First-principles data

compound; case; theory; remark; combined formation (lowest) and long-range migration energy, E_f + Eb, in the +1 charge state [eV]
interstitial H in amorphous In-Ga-Zn oxide (In:Ga:Zn = 2:2:1); mean over samples, Fermi level at the conduction band minimum, against ½H2; r2SCAN meta-GGA; "a learned potential made the glass; the activation energy is too high, to judge by measurements"; 0.01
amorphous indium zinc oxide (In:Zn = 1:1 in atomic ratio) with interstitial hydrogen; structure 4, 162 atoms per cell, EF = EC, μ = ½E(H2); r2SCAN meta-GGA; "a learned potential made the glass; the activation energy is too high, to judge by measurements; corrected for the glass's own relaxation"; -0.29
interstitial H in amorphous Sn-Zn oxide (Sn:Zn = 1:1); 155-atom sample no. 5, Fermi level at the conduction band minimum, against ½H2; HISS; "a learned potential made the glass; the activation energy is too high, to judge by measurements on In-Ga-Zn oxides"; 0.54
interstitial H in amorphous In-Zn oxide (In:Zn = 1:2); 156-atom sample no. 3, Fermi level at the conduction band minimum, against ½H2; r2SCAN meta-GGA; "a learned potential made the glass; the activation energy is too high, to judge by measurements"; -0.27